| Crystal | Case | Theory | Remark | Thermochemical threshold energy at 0 K [eV] |
|---|---|---|---|---|
| the gas-phase ion-pair formation e⁻ + RhS → Rh⁺ + S⁻ + e⁻ | - | B2GP-PLYP-D3(BJ)//ωB97X-D3(BJ) | not checked against measurements; an atom's spin-orbit lowering may be too small | 9.12 |
| CF₃CO₂ + H⁺ + 2e⁻ channel in the electron ionization of gas-phase CF₃COOH | parent molecule: trifluoroacetic acid | r2SCAN-D4//ωB97X-D3(BJ) | - | 18.01 |
| gas-phase dissociative ionization e⁻ + i-C3F7CN → i-C3F7 + CN⁺ + 2 e⁻ | parent molecule: heptafluoroisobutyronitrile | PBE0-D3(BJ)//ωB97X-D3(BJ) | - | 18.58 |
| gas-phase dissociative ionization e⁻ + n-Si4H10 → SiH3SiH2SiH2SiH2⁺ (rearranged) + H + 2 e⁻ | parent molecule: tetrasilane | B2GP-PLYP-D3(BJ)//ωB97X-D3(BJ) | not checked against measurements | 10.04 |
| gas-phase dissociative electron attachment e⁻ + BH2(OEt) → BH2⁻ + OEt | - | r2SCAN-D4//ωB97X-D3(BJ) | not checked against measurements; a ground state's spin is unsure; a structure keeps a stray imaginary mode | 5.17 |
| dissociative electron ionisation of an isolated CoFCl molecule into CoF⁺, atomic chlorine and 2 outgoing electrons | - | CCSD(T)//ωB97X-D3(BJ) | not checked against measurements | 13.01 |
| the gas-phase dissociative ionization e⁻ + InMe2(GeH3) → InMe2⁺ + GeH3 + 2 e⁻ | - | CCSD(T)//ωB97X-D3(BJ) | not checked against measurements | 8.50 |
| RuF₂ + Cl⁺ + 2e⁻ channel in the electron ionization of gas-phase RuF₂Cl | - | B2GP-PLYP-D3(BJ)//ωB97X-D3(BJ) | not checked against measurements | 15.27 |